First-principles data

Formula, Space group, System, Theory, Remark, Net magnetic moment [μB/atom]
CoTaMo4, "Cmmm, No. 65", lattice fixed to that of TiTaMo4, r2SCAN meta-GGA, -, 0.41
Ba2Al3FeO8, "P3, No. 143", -, OFR2, -, 0.36
Au2Co2TeO6, C2/m, +1.5% biaxial strain in the (010) plane, DFT (PBEsol), -, 0.53
YPtMn, "Pmma, No. 51", -, WC, not the ground state, 0.56
SrCoNiP2, "C2, No. 5", -, r2SCAN meta-GGA, -, 0.24
Ti2CrMo, "P4/mmm, No. 123", -, rev-vdW-DF2+SOC, -, 0.52
Ti5Co4Cu, P4/mmm, -, r2SCAN meta-GGA, -, 0.26
Pb2FeNbO6, "Fm-3m, No. 225", +2.4% [110] uniaxial strain, DFT (PBEsol), not the ground state, 0.48